Q: What does HSE06@PBE give for a two-dimensional crystal of Pb2STe (remark: doubtful)?
A: The E_vac − E_VBM is 4.43 eV.

Q: What does LDA give for a (010)-oriented NbRu2NiAl2 surface (space group Amm2) (6.3 Å thick)?
A: The electron work function is 4.82 eV.

Q: What does PBEsol give for a neutral Zn-site vacancy (v_Zn) in V2Co2Zn (space group P4/mbm) (30-atom supercell)?
A: The electronic density of states near the Fermi level (within about 0.4 eV) is 0.867 states/eV per atom.

Q: What does HSE06 give for a neutral Pb vacancy (site 3 of 3) in Pb3Sn2Se4Te (space group Cm) (30-atom cell)?
A: The theoretical largest energy gap near the Fermi level is 0.717 eV and the theoretical ε(lowest unoccupied) − ε(highest occupied) is 0.000 eV.

Q: What does r2SCAN-L give for Pb on the vanadium site (Pb_V) in VN (space group I41md) (on 1 of 18 sublattice sites)?
A: The theoretical ε(lowest unoccupied) − ε(highest occupied) is 0.000 eV.

Q: What does AM05 give for Rb on the Sr site (Rb_Sr) in SrTiVO5 (space group C2/c) (on 1 of 4 sublattice sites) (remark: doubtful: the cells may differ in a second way, such as a distortion that only some of them made, so their differences needn't come from the stated change)?
A: The electronic density of states near the Fermi level (within about 0.4 eV) is 0.241 states/eV per atom, the spin polarisation near the Fermi level is 62.40 % and the largest atomic spin magnetic moment is 0.989 Bohr magnetons.

Q: What does HSE06 give for Ta2Mo3 (space group I4/mmm)?
A: The electronic density of states near the Fermi level (within about 0.4 eV) is 0.477 states/eV per atom.

Task: estimate the HSEsol result for Sr3Nb2O8 (space group R-3m).
Answer: theoretical energy gap 5.73 eV

Q: What does r2SCAN give for Pt8Ag (space group P-31m)?
A: The electronic density of states near the Fermi level (within about 0.2 eV) is 1.373 states/eV per atom.

Task: estimate the r2SCAN result for a (100)-oriented CdHg2Te3 surface (space group I-4m2) (6.9 Å thick).
Answer: E_vac − E_VBM 5.20 eV

Q: What does mBEEF give for Pd3CuIn2 (space group P4/mmm)?
A: The electronic density of states near the Fermi level (within about 0.2 eV) is 0.373 states/eV per atom.

Q: What does r2SCAN give for Cd4SSe2Te (space group R3m)?
A: The a-axis length is 4.365 Å and the unit-cell parameter c is 85.64 Å.